formula, case, theory, remark, result
GaSb (F-43m) with O on 3.12% of the Sb sites (5.5×10²⁰ cm⁻³), "periodic array of neutral dopants, at the undoped r2SCAN+rVV10 lattice, site symmetry 3m, no spin-orbit coupling", TASK on r2SCAN geometries, "not checked against measurements; another form is close in energy, and other methods may prefer it; its carriers are neither clearly free nor bound", "shift of the valence band maximum on doping, referenced to the host atomic cores -0.126 eV; spectral weight retained by the valence band edge 82 %; O share of the VB edge 1.2 %"
"Si-substituted BAs (F-43m, B-site dopant fraction 6.25%, dopant concentration 2.3×10²¹ cm⁻³)", "periodic array of neutral dopants, at the undoped r2SCAN lattice, no spin-orbit coupling", LAK on r2SCAN geometries, not checked against measurements, "shift of the valence band maximum on doping, referenced to the host atomic cores -0.088 eV; spectral weight retained by the valence band edge 99 %; Si share of the VB edge 2.6 %; ΔE_C on doping (host-core aligned) -0.210 eV; CBM spectral weight 98 %; atom-projected weight of Si at the conduction band edge E_C 6.7 %"
Zn₂SnO₄ (P₄₁₂₂) with Hf at 1.5×10²¹ cm⁻³ on 12.5% of Sn sites, "periodic array of neutral dopants, at the undoped r2SCAN lattice, no spin-orbit coupling", r²SCAN, not checked against measurements, "shift of the valence band maximum on doping, referenced to the host atomic cores -0.011 eV; spectral weight retained by the valence band edge 99 %; Hf share of the VB edge 0.1 %; ΔE_C on doping (host-core aligned) 0.151 eV; CBM spectral weight 96 %; atom-projected weight of Hf at the conduction band edge E_C 1.0 %"
InN (space group P6_3mc) doped with 8.9×10²⁰ cm⁻³ of O replacing 2.78% of the N atoms, "periodic array of neutral dopants, at the undoped r2SCAN lattice, no spin-orbit coupling", LAK on r2SCAN geometries, not checked against measurements, "shift of the valence band maximum on doping, referenced to the host atomic cores -0.040 eV; spectral weight retained by the valence band edge 95 %; O share of the VB edge 0.4 %; ΔE_C on doping (host-core aligned) -0.111 eV; CBM spectral weight 99 %; atom-projected weight of O at the conduction band edge E_C 1.0 %"
F-43m ZnTe host with gallium incorporated at 3.12% of the zinc lattice positions (5.6×10²⁰ cm⁻³), "periodic array of neutral dopants, at the undoped r2SCAN+rVV10 lattice, no spin-orbit coupling", LAK on r2SCAN geometries, not checked against measurements, "shift of the valence band maximum on doping, referenced to the host atomic cores -0.010 eV; spectral weight retained by the valence band edge 100 %; Ga share of the VB edge 0.3 %; VBM exchange splitting ΔE_ex (minority − majority) 0.012 eV"